DD-PBE0 on HSE06 geometries run on ordered Hf0.5Zr0.5O2 in Pc, #7, H_i–Y_Zr center, ferroelectric orthorhombic phase with alternating (001) planes of Hf and Zr, q = +1, S = 1/2, near-C1 symmetry (remark: a lower, rearranged state exists) finished: summed spin population Σρ(H) = 0.00 electrons, summed spin population Σρ(Hf) = -0.03 electrons, summed spin population Σρ(O) = 1.04 electrons, summed spin population Σρ(Y) = 0.00 electrons, summed spin population Σρ(Zr) = -0.01 electrons